Calculated properties

B2 RhAl; HSE06 (remark: not checked against measurements); ρ₀λ figure of merit in the constant-mean-free-path approximation: 18.6 ×10⁻¹⁶ Ω m²
CaNi$_2$As$_2$ [I4/mmm], r2SCAN structure; r²SCAN; ρλ along the a axis at constant λ: 14.6 ×10⁻¹⁶ Ω m²; (ρ₀λ)_c, constant mean free path: 9.34 ×10⁻¹⁶ Ω m²; constant-mean-free-path ρλ (harmonic mean over the three principal axes): 12.3 ×10⁻¹⁶ Ω m²
LaRh$_2$B$_2$C [I4/mmm], r2SCAN structure; HSE06; ρλ along the a axis at constant λ: 13.3 ×10⁻¹⁶ Ω m²; (ρ₀λ)_c, constant mean free path: 20.1 ×10⁻¹⁶ Ω m²; constant-mean-free-path ρλ (harmonic mean over the three principal axes): 15.0 ×10⁻¹⁶ Ω m²
Pt2Al3 [P-3m1]; LAK (remark: not checked against measurements); ρλ along the a axis at constant λ: 14.4 ×10⁻¹⁶ Ω m²; (ρ₀λ)_c, constant mean free path: 29.2 ×10⁻¹⁶ Ω m²; product of bulk resistivity and electron mean free path, averaged over current directions, with constant mean free path: 17.3 ×10⁻¹⁶ Ω m²
cubic CsHgCl$_3$, r2SCAN structure; GGA-PBEsol (remark: without dispersion, so weakly bound layers or chains may lie too far apart; its Fermi surface is small, so slight doping could change this greatly; it has a gap, or nearly one, in some functional, so may be no metal); ρ₀λ figure of merit in the constant-mean-free-path approximation: 150 ×10⁻¹⁶ Ω m²
Mg2Ir5ZnB2 [P4/mbm], r2SCAN structure; HSE06; ρλ along the a axis at constant λ: 20.6 ×10⁻¹⁶ Ω m²; (ρ₀λ)_c, constant mean free path: 7.16 ×10⁻¹⁶ Ω m²; constant-mean-free-path ρλ (harmonic mean over the three principal axes): 12.7 ×10⁻¹⁶ Ω m²
B2 ScAl [Pm$\bar{3}$m]; RPBE (remark: not checked against measurements); ρ₀λ figure of merit in the constant-mean-free-path approximation: 19.6 ×10⁻¹⁶ Ω m²
Nb5Ge3B [P63/mcm], r2SCAN structure; LAK; ρλ along the a axis at constant λ: 18.1 ×10⁻¹⁶ Ω m²; (ρ₀λ)_c, constant mean free path: 13.1 ×10⁻¹⁶ Ω m²; constant-mean-free-path ρλ (harmonic mean over the three principal axes): 16.1 ×10⁻¹⁶ Ω m²
YCo$_2$B$_2$ [I4/mmm]; r2SCAN with spin–orbit coupling (remark: not checked against measurements); ρλ along the a axis at constant λ: 18.3 ×10⁻¹⁶ Ω m²; (ρ₀λ)_c, constant mean free path: 10.1 ×10⁻¹⁶ Ω m²; product of bulk resistivity and electron mean free path, averaged over current directions, with constant mean free path: 14.4 ×10⁻¹⁶ Ω m²
LaNi$_2$Sn$_2$ [P4/nmm], r2SCAN structure; LAK; ρλ along the a axis at constant λ: 11.8 ×10⁻¹⁶ Ω m²; (ρ₀λ)_c, constant mean free path: 17.2 ×10⁻¹⁶ Ω m²; constant-mean-free-path ρλ (harmonic mean over the three principal axes): 13.2 ×10⁻¹⁶ Ω m²
CsCl-type PdCu; TASK (remark: not checked against measurements); ρ₀λ figure of merit in the constant-mean-free-path approximation: 10.7 ×10⁻¹⁶ Ω m²
Ag; GGA-PBEsol (remark: not checked against measurements); ρ₀λ figure of merit in the constant-mean-free-path approximation: 8.36 ×10⁻¹⁶ Ω m²
MoSi2-type Zr$_2$Cu, r2SCAN structure; HSE06 (remark: the lattice has imaginary phonons at 295 K in one or more functionals); ρλ along the a axis at constant λ: 14.5 ×10⁻¹⁶ Ω m²; (ρ₀λ)_c, constant mean free path: 27.3 ×10⁻¹⁶ Ω m²; constant-mean-free-path ρλ (harmonic mean over the three principal axes): 17.2 ×10⁻¹⁶ Ω m²
hcp Ru [P63/mmc], r2SCAN structure; LAK; ρλ along the a axis at constant λ: 5.14 ×10⁻¹⁶ Ω m²; (ρ₀λ)_c, constant mean free path: 3.78 ×10⁻¹⁶ Ω m²; constant-mean-free-path ρλ (harmonic mean over the three principal axes): 4.59 ×10⁻¹⁶ Ω m²
V$_3$B$_4$ [Immm]; r²SCAN (remark: not checked against measurements); ρλ along the a axis at constant λ: 8.04 ×10⁻¹⁶ Ω m²; b-axis ρ₀λ figure of merit in the constant-mean-free-path approximation: 10.0 ×10⁻¹⁶ Ω m²; (ρ₀λ)_c, constant mean free path: 10.4 ×10⁻¹⁶ Ω m²; product of bulk resistivity and electron mean free path, averaged over current directions, with constant mean free path: 9.37 ×10⁻¹⁶ Ω m²
Li$_2$Sr$_3$ [P4$_2$/mnm], r2SCAN structure; r²SCAN (remark: the structure isn't fully relaxed); ρλ along the a axis at constant λ: 33.8 ×10⁻¹⁶ Ω m²; (ρ₀λ)_c, constant mean free path: 31.1 ×10⁻¹⁶ Ω m²; constant-mean-free-path ρλ (harmonic mean over the three principal axes): 32.8 ×10⁻¹⁶ Ω m²